Simulation summary

Crystal & Symmetry & Functional & Result & measured \\
\hline
rhombohedral VCuO3 & R3c & r2SCAN+U & density 5.53 g/cm³; energy above competing phases 70 meV/atom; states at Fermi level 0.14 per eV per atom & - \\
trigonal Cu2AgY3Se6 & P31m & DFT-r2SCAN & density 5.59 g/cm³; energy above competing phases 25 meV/atom; cohesive energy 4.60 eV/atom & - \\
trigonal Yb3LaH9 & P3m1 & DFT-r2SCAN & density 7.21 g/cm³; energy above competing phases 22 meV/atom; cohesive energy 3.08 eV/atom; states at Fermi level 0.74 per eV per atom & - \\
chalcopyrite ZnGeAs2 & - & DFT-r2SCAN & density 5.30 g/cm³; energy above competing phases -61 meV/atom; cohesive energy 3.00 eV/atom & density = 5.32 g/cm³ (chalcopyrite) \\